Q: What does LAK on r2SCAN geometries give for an O atom (bonded to 1 Ga and 3 Zn at 1.89 to 2.04 Å) in amorphous Ga-Zn-O with Ga:Zn = 1:2 (defect-free, quenched sample 6) (remark: such values missed their lab check; a learned potential made the glass)?
A: The quadrupole coupling C_Q of ¹⁷O is -2.78 MHz.

Q: What does LAK on r2SCAN geometries give for an O atom (bonded to 1 In, 1 Ga and 1 Zn; 2.66 Å from the defect) at an O vacancy holding one H (charge -1; as H on metal; the missing O was bonded to 1 In and 2 Ga; nearest metals Ga at 1.9 Å, In at 2.0 Å, Ga at 2.5 Å, Zn at 2.7 Å and In at 3.1 Å) in amorphous mixed oxide of indium, gallium and zinc in the atomic proportions 1:2:1 (remark: such values missed their lab check; a learned potential made the glass; metals trap two of the electrons, and in HSE06 such forms are almost never as stable as charge +1; includes a lasting rearrangement of the glass)?
A: The quadrupole coupling C_Q of ¹⁷O is 2.12 MHz.